First-principles data

| compound | system | method | pre-recoil average Bader net charge of the titanium atoms bonded to it [e] |
|---|---|---|---|
| initially clean TiN(100) with 2.8/nm² of its N exchanged for O | recoil ejection of TiO2 from the surface, kick along the outward normal to the group TiO2 as a whole with ligands that it shared with its neighbours, which has 3 Ti-N and 8 O-Ti bonds to the surface and whose Ti lies 0.22 Å below the highest atom, 0.71 nm² cell at 0 K | DFT (r2SCAN) | 1.74 |